Simulation summary

r²SCAN gives Cu2 O5 Ru1 [C2/m, no. 12] a net magnetic moment of 0.0 μB per atom.